Computed values

- corundum (alumina), Fe_Al defect, charge -1, spin 2, about C1 symmetry, nucleus: Al with 6 O at 1.82 to 1.99 Å, 3.16 Å from the atom with the most spin: DD-PBE0 on HSE06 geometries quadrupole coupling eQVzz/h of ²⁷Al -3.37 MHz, net spin on the atom (in its Voronoi cell) 0.002 electrons
- wurtzite AlN (space group P63mc), Si on N's site, charge +2, spin 3/2, about C3v symmetry, nucleus: Al with 4 N at 1.85 to 1.94 Å and 1 Al at 2.61 Å, 4.6 Å from the atom with the most spin, mean of 3 alike: HSE (remark: the sign means little, as η is near 1) quadrupole coupling eQVzz/h of ²⁷Al -8.08 MHz, field-gradient asymmetry η 0.93
- monoclinic hafnium oxide, nearest-neighbor V_O–Al_Hf pair, charge +2, spin 1/2, on the O site with 3 Hf at a mean 2.08 Å, about C1 symmetry, nucleus: Al with 5 O at 1.85 to 1.91 Å, part of the defect, 1.86 Å from the atom with the most spin: PBEsol on HSE06 geometries quadrupole coupling eQVzz/h of ²⁷Al 6.01 MHz, net spin on the atom (in its Voronoi cell) -0.007 electrons